Simulation summary

Calculations on CsCdAs (P4/nmm) with DFT-PBEsol yield a formation energy from the elements of -0.43 eV/atom.
With HISS, we obtain for the (100) facet of Cs2SbOF5 (I4mm) (6.3 Å film) (remark: doubtful: it includes the strain energy of another functional's geometry) a specific surface energy of 0.10 J/m^2.
With WC, we obtain for a Mg-for-Nb substitution (12-fold site) in Nb3B2 (P4/mbm) (1 in 18) a DOS within ~0.4 eV of EF of 0.357 states/eV per atom.
With SOGGA, we obtain for LaZn4Ga2 (P2/m) a DOS within ~0.4 eV of EF of 0.318 states/eV per atom.
With DFT-HSE06, we obtain for the (10-10) facet of NiCu5 (P-3m1) (6.5 Å film) (remark: doubtful) a work function φ of 4.31 eV.
With rev-vdW-DF2, we obtain for the (110) facet of CsCl-type LiTl (7.2 Å film) a theoretical energy gap of 0.00 eV.
With MACE-MPA-0 (machine-learned potential), we obtain for a neutral Mg-on-Sc antisite defect in SrMg2ScAu4 (R-3m) (32-atom cell, from the pure elements) an energy of formation of 0.64 eV.
With r2SCAN+rVV10, we obtain for a neutral N vacancy (site 4 of 5) in Ti3Cr3CN5 (P3m1) (48-atom cell, from the pure elements) (remark: not the ground state) an energy of formation of 2.46 eV.
Calculations on a neutral Se-site vacancy (site 1 of 4) in Sb6S2Se4Te3 (P1) (30-atom cell) with HSE06+D3(BJ) yield a theoretical max. energy gap near EF of 0.738 eV and a theoretical ε(lowest unoccupied) − ε(highest occupied) of 0.738 eV.
Calculations on RhCo8 (I4/mmm) with DFT-HSE06 yield a theoretical energy gap of 0.00 eV.
Calculations on KAg3ZrS4 (P-43m) with LAK yield an atomic volume of 28.9 Å3/atom.
With DFT-HSE06, we obtain for neutral interstitial C in TiSi2C3 (Cm) (48-atom cell) a theoretical max. energy gap near EF of 1.693 eV and a theoretical ε(lowest unoccupied) − ε(highest occupied) of 1.693 eV.